Simulation summary

- amorphous SiO2 with a surface OH density of 4.1 nm⁻², surface O atom (bonded to Si, and to Si of the adsorbate; accepting an H bond from O; 0.4 Å below the adsorbate-free surface's top heavy atom) beside the adsorbed product of the step O-SiPh(OMe)2* + H2O → O-SiPh(OH)(OMe)* + MeOH (earlier: SiPh(OMe)3 binds at O-H and loses OMe as MeOH), coverage 0.69 per nm²: r2SCAN on r2SCAN+rVV10 geometries (remark: one small patch, and a learned potential made the glass; the surface is metastable, as it has a lower form; the product may have lower forms) O Bader charge (ground state) -1.62 e, net Bader charge of the core-ionized oxygen atom, core-hole charge included -0.92 e